Relaxed structures from a DFT study of the reaction WOF* → WF* + O* on Si-terminated tetragonal WSi2(112) precovered with 9.6 O per nm²

They can include metastable forms and reference structures, such as a clean host or a free molecule. Learned potentials proposed many of the starting structures, and made any amorphous part.

A slab (O12Si60W24), relaxed in rev-vdW-DF2 with the first 48 atoms held:
96
Lattice="12.8777 0 0 -3.2607 9.6582 0 0 0 25" pbc="T T F"
Si 3.079 3.092 6
Si 9.518 3.092 6
Si -0.154 6.311 6
Si 6.285 6.311 6
Si 3.051 9.531 6
Si 9.49 9.531 6
Si 5.51 2.3 6.67
Si 11.949 2.3 6.67
Si 2.276 5.519 6.67
Si 8.715 5.519 6.67
Si -0.957 8.739 6.67
Si 5.482 8.739 6.67
W 1.479 1.485 7.322
W 7.918 1.485 7.322
W 4.685 4.705 7.322
W 11.124 4.705 7.322
W 1.451 7.924 7.322
W 7.89 7.924 7.322
Si 3.887 0.671 7.973
Si 10.326 0.671 7.973
Si 0.654 3.89 7.973
Si 7.093 3.89 7.973
Si 3.86 7.109 7.973
Si 10.299 7.109 7.973
Si 3.085 3.098 8.643
Si 9.524 3.098 8.643
Si -0.148 6.317 8.643
Si 6.29 6.317 8.643
Si 3.057 9.537 8.643
Si 9.496 9.537 8.643
W 5.493 2.283 9.294
W 11.932 2.283 9.294
W 2.26 5.503 9.294
W 8.699 5.503 9.294
W -0.973 8.722 9.294
W 5.465 8.722 9.294
Si 1.462 1.468 9.946
Si 7.901 1.468 9.946
Si 4.668 4.688 9.946
Si 11.107 4.688 9.946
Si 1.435 7.907 9.946
Si 7.874 7.907 9.946
Si 3.893 0.676 10.616
Si 10.332 0.676 10.616
Si 0.66 3.896 10.616
Si 7.099 3.896 10.616
Si 3.866 7.115 10.616
Si 10.304 7.115 10.616
W 3.099 3.067 11.218
W 9.513 3.09 11.197
W -0.155 6.309 11.205
W 6.269 6.323 11.244
W 3.065 9.536 11.292
W 9.487 9.56 11.274
Si 5.432 8.718 11.922
Si 2.231 5.442 12.028
Si 8.735 5.485 11.955
Si -0.982 8.699 11.99
Si 5.451 2.325 12.11
Si 11.86 2.3 12.076
Si 4.742 4.724 12.544
Si 7.998 1.541 12.634
Si 1.499 1.625 12.552
Si 11.24 4.805 12.583
Si 1.486 7.939 12.552
Si 7.869 7.894 12.558
W 10.312 0.635 13.151
W 0.606 3.908 13.206
W 7.184 3.944 13.172
W 10.213 7.208 13.162
W 3.901 0.616 13.257
W 3.853 7.015 13.251
Si 6.333 0.138 13.906
Si 6.35 6.183 13.915
Si 9.186 9.312 14.112
Si 5.742 8.56 14.384
O 9.201 3.969 14.628
Si -0.853 8.042 14.584
Si -0.565 2.203 14.72
Si 10.065 5.418 14.81
O 3.115 6.066 14.788
O 4.041 8.636 14.797
O -0.309 9.538 14.929
Si 9.682 2.291 15.015
Si 4.277 2.347 15.063
Si 6.94 2.269 15.068
Si 2.263 4.642 15.067
O 0.242 0.787 15.163
Si -0.072 5.3 15.323
O 0.146 6.973 15.278
O 3.421 3.588 15.63
O 8.321 1.976 15.946
O 11.099 2.46 15.865
O -1.632 5.165 15.934
O 5.598 2.304 16.062
O 1.186 4.88 16.334
